Cd$_{2}$HgSe$_{2}$Te(11-20) slab (P3m1, no. 156), 6.6 Å thick
functional: GGA-PBEsol
surface energy γ: 0.28 J m-2

B2 YAl(110) slab, 10.1 Å thick
functional: vdW-DF3-opt1
remark: doubtful: it includes the strain energy of another functional's geometry
surface energy γ: 1.28 J m-2

Ru-Ni-Al compound RuNi$_{4}$Al$_{5}$ (C2/m, no. 12), (100)-oriented surface, 17.8 Å thick
functional: r²SCAN
surface energy γ: 2.09 J m-2

potassium cadmium tin sulfide (K$_{2}$CdSnS$_{4}$) (I-42m, no. 121), (001)-oriented surface, 16.8 Å thick
functional: GGA-PBEsol
surface energy γ: 0.81 J m-2

HgZn2S2Te (Imm2), (100) surface, 4.0 Å film
functional: GGA-PBEsol
surface energy γ: 0.25 J m-2

EuAuAs (P63/mmc), (11-20) surface, 8.8 Å film
functional: SevenNet-l3i5 (machine-learned potential)
surface energy γ: 0.59 J m-2

Ta-Pd compound TaPd (P4/nmm, no. 129), (100)-oriented surface, 6.6 Å thick
functional: GGA-PBEsol
surface energy γ: 2.80 J m-2

Ta-Mo-Pd compound Ta$_{2}$MoPd (P4/mmm, no. 123), (110)-oriented surface, 4.6 Å thick
functional: EAM (force field)
surface energy γ: 1.86 J m-2

Fe-Cu-Al compound FeCuAl (P4/nmm, no. 129), (100)-oriented surface, 5.8 Å thick
functional: r²SCAN
surface energy γ: 2.00 J m-2

MnFeHfSi2 (I-4m2), (100) surface, 3.7 Å film
functional: HSE
remark: doubtful: it includes the strain energy of another functional's geometry
surface energy γ: 2.17 J m-2

MoNi4 (I4/m), (101) surface, 11.9 Å film
functional: HSE
remark: doubtful: it includes the strain energy of another functional's geometry
surface energy γ: 2.82 J m-2

anti-CdCl2-type cesium oxide(11-20) slab, 6.2 Å thick
functional: SevenNet-l3i5 (machine-learned potential)
surface energy γ: 0.25 J m-2

yttrium tin carbide (Y$_{2}$SnC) (R-3m, no. 166), (11-20)-oriented surface, 3.6 Å thick
functional: GGA-PBEsol
surface energy γ: 1.13 J m-2

potassium rhodium selenide (KRhSe$_{2}$) (P-3m1, no. 164), (10-10)-oriented surface, 16.5 Å thick
functional: HISS+SOC
remark: doubtful: it includes the strain energy of another functional's geometry
surface energy γ: 0.50 J m-2

rubidium palladium phosphide (Rb$_{2}$PdP$_{2}$) (Cmcm, no. 63), (100)-oriented surface, 13.0 Å thick
functional: MS0
remark: doubtful: it includes the strain energy of another functional's geometry
surface energy γ: 0.35 J m-2

Sr-La-Ag compound Sr$_{2}$LaAg$_{6}$ (P6/mmm, no. 191), (10-10)-oriented surface, 14.2 Å thick
functional: SevenNet-0 (machine-learned potential)
surface energy γ: 0.55 J m-2

Mn2FeB2 (P4/mbm), (101) surface, 6.4 Å film
functional: MACE-MPA-0 (machine-learned potential)
surface energy γ: 3.16 J m-2

ordered W$_{0.5}$Mo$_{0.5}$Si(110) slab (P4mm, no. 99), 11.2 Å thick
functional: GGA-PBEsol
surface energy γ: 2.50 J m-2

Mg-Pt compound Mg$_{3}$Pt$_{7}$ (C2/m, no. 12), (100)-oriented surface, 13.9 Å thick
functional: r²SCAN
surface energy γ: 1.52 J m-2

Nb4N5 (I4/m), (110) surface, 4.8 Å film
functional: GGA-PBEsol
surface energy γ: 2.45 J m-2

strontium platinum nickel oxide (Sr$_{2}$PtNiO$_{6}$) (R-3, no. 148), (11-20)-oriented surface, 8.3 Å thick
functional: LDA
remark: doubtful: it includes the strain energy of another functional's geometry
surface energy γ: 1.47 J m-2

V-Cr compound V$_{8}$Cr (I4/mmm, no. 139), (100)-oriented surface, 4.4 Å thick
functional: r²SCAN
surface energy γ: 2.70 J m-2

barium lead fluoride (Ba$_{2}$PbF$_{6}$) (Immm, no. 71), (001)-oriented surface, 19.2 Å thick
functional: r2SCAN+rVV10
surface energy γ: 0.61 J m-2

tetrataenite (FeNi), (110)-oriented surface, 3.5 Å thick
functional: MEAM (force field)
surface energy γ: 2.06 J m-2